Calculated properties

hexagonal Co$_3$N, -2.25% biaxial strain in the (11-20) plane, other dimensions held by AM05 → calculated bandgap energy 0.00 eV
MgCO3 (P321), -1% uniaxial strain along [0001] by GW (G₀W₀@r²SCAN) → calculated bandgap energy 8.49 eV
C$_5$H$_3$ClN$_2$O$_2$ (P1), at 4 GPa by HSE06+D3(BJ) → calculated bandgap energy 3.44 eV
PbSnSeTe (Amm2), +2% biaxial strain in the (010) plane by HSE12s → calculated bandgap energy 0.20 eV
Ca$_4$BiTe$_2$I (I4/mmm) by TPSSh → calculated bandgap energy 1.60 eV
Mg$_2$Pd$_2$Al (C2/m) by LAK → calculated bandgap energy 0.00 eV
BaVN$_3$ (Cmcm) by N12 → calculated bandgap energy 0.00 eV
AuSiP$_2$ (P$\bar{4}$m2) by HSE → calculated bandgap energy 0.00 eV
Zr$_3$NiAgCuAl$_3$ (P$\bar{6}$) by SCAN → calculated bandgap energy 0.00 eV
La$_4$Te$_3$SeS$_3$ (C2), on the lattice of Y4Te3SeS3 by r²SCAN+SOC → calculated bandgap energy 1.54 eV
In$_2$Ga$_2$AsBi$_3$ (Pmm2) by r²SCAN → calculated bandgap energy 0.00 eV
Li$_3$Rh$_6$SiGe$_2$ (Immm) by TM (remark: doubtful: the cell isn't fully relaxed) → calculated bandgap energy 0.00 eV
half-Heusler YPdSb, -1.2% biaxial strain in the (001) plane by B3LYP → calculated bandgap energy 0.88 eV
MgIn$_2$SnAs$_4$ (I$\bar{4}$2m), +1.5% biaxial strain in the (001) plane by evGW0@r²SCAN → calculated bandgap energy 0.76 eV
LaPtCu$_4$ (P$\bar{6}$m2), on the lattice of SrPtCu4 by GGA-PBEsol → calculated bandgap energy 0.00 eV
ScHf4Ti (Amm2) by WC → calculated bandgap energy 0.00 eV
CuAu-ordered GaAlN$_2$ (P$\bar{4}$m2), +3.38% shear strain between [100] and [001] by GLLB-SC → calculated bandgap energy 4.43 eV
Au$_2$AgSn$_2$ (P$\bar{3}$m1), on the lattice of Pd2AgSn2 by GGA-PBEsol → calculated bandgap energy 0.00 eV
La$_2$FeAlO$_6$ (I4/m) by HISS (remark: not the ground state) → calculated bandgap energy 4.59 eV
RaAuSeF (P4/nmm) by rSCAN → calculated bandgap energy 0.55 eV
Sc4Nb4SnGe3 (I4mm) by PBEsol+DMFT → calculated bandgap energy 0.00 eV
hexagonal BaNiO3 (P6_3mc), uniaxial strain ∥ [11-20]: +1.5% by HISS → calculated bandgap energy 3.74 eV
CaAgZnSi$_2$ (I$\bar{4}$m2), +3% biaxial strain in the (001) plane, other dimensions held by WC → calculated bandgap energy 0.00 eV
MoPd$_4$ (R$\bar{3}$m), -0.75% biaxial strain in the (0001) plane by GGA-PBEsol → calculated bandgap energy 0.00 eV